Calculated properties

Compound & System & Method & Remark & Result \\
\hline
chlorine substituting for selenium in a free-standing black-phosphorus-like puckered SnSe monolayer & - & DFT-HSE06 & such sites, shapes and spins missed their lab check & overall spin moment when the charge is +1 0.0 μB; d$_{NN}$(Cl–Sn), q = +1 2.58 Å; atomic charge of Cl by Bader partitioning, total charge +1 -0.72 e; overall spin moment when the charge is -1 0.0 μB; d$_{NN}$(Cl–Sn), q = -1 2.54 Å; atomic charge of Cl by Bader partitioning, total charge -1 -0.72 e \\
H-decorated O vacancy near the interface of amorphous Al$_{2}$O$_{3}$ on amorphous In$_{3}$GaZn$_{2}$O$_{8}$ & in the amorphous In$_{3}$GaZn$_{2}$O$_{8}$, 1.3 Å away from interface 1 & DFT-HSE06 & one site in one model; the passivant doesn't stay bonded at the defect & spin-only total magnetic moment of the supercell, charge state +1 0.00 μB; shortest bond length of the H atom, to O, charge state +1 0.996 Å; IAO charge of the H atom, charge state +1 0.37 e \\
regular Hf atom (as a self-trapping site) near the interface of amorphous HfO2 on amorphous SiO2 & 1.7 Å deep in the a-HfO$_{2}$ layer measured from interface 1, bonded to 6 O & DFT-HSE06 & one site in one model & spin-only total magnetic moment of the supercell, charge state -1 1 μB; largest Hirshfeld-projected spin on any one atom, an Hf atom, charge state -1 0.42 μB \\
S-decorated O vacancy near the interface of amorphous Al$_{2}$O$_{3}$ on amorphous InGaZnO$_{4}$ & in the amorphous Al$_{2}$O$_{3}$, 0.6 Å away from interface 1 & DFT-HSE06 & one site in one model; its depth differs with its charge & spin-only total magnetic moment of the supercell, charge state +4 0.00 μB; shortest bond length of the S atom, to O, charge state +4 1.522 Å; IAO charge of the S atom, charge state +4 1.04 e \\